At the r2SCAN level, the N_i–P_Cu defect pair in copper (Fm-3m) (108-site cell, d<sub>pair</sub> = 3.34 Å, 3 host neighbors in common, CN(N–Cu) = 6) shows a displacement of P from the ideal lattice site of 0.21 angstrom.